Calculated properties

| Compound | Space group | Case | Functional | Calculated Eg [eV] |
|---|---|---|---|---|
| YSc4 (110) surface | I4/m | 5.2 Å film | HSE06 | 0.0 |
| AuAl2 | - | (311)-cut slab, about 13 Å thick, with Sn for the outermost Al | HISS+SOC | 0.0 |
| La2YIn3Se5S | P1 | - | r2SCAN | 1.3 |
| TiNb2CN2 | I4/mmm | - | HSE06 | 0.0 |